DFT results

A Rb substitutional on Sr (RbSr) in Sr₃Te₂Br₂ (No. 166) was studied in the study of a defect in DD-RSH-CAM (with r2SCAN+rVV10's lattice and size correction), where its donor ionisation energy E_C − E_D calculated with DD-RSH-CAM equals 3.23 eV, its E_A − E_VBM of the defect (DD-RSH-CAM) equals 0.73 eV and its deepest defect level from the nearest band edge (DD-RSH-CAM) equals 0.73 eV.
Within r2SCAN+rVV10, spinel MgIn₂Se₄ is found to have a shear modulus of elasticity of 21 GPa and a Young's modulus E of 57 GPa.